DFT results

Lu2MoO6 in P2/c, no. 13, (013) facet; r2SCAN+U; ionization potential: 6.47 eV